Task: estimate the r2SCAN meta-GGA result for F at a vacancy trap on the Mo sublattice of tetragonal moly disilicide [I4/mmm] (F next to 1 Si).
Answer: minimum F-Si distance 1.68 Å and d(F–V_Mo) with the vacancy at the nearest ideal Mo site 1.19 Å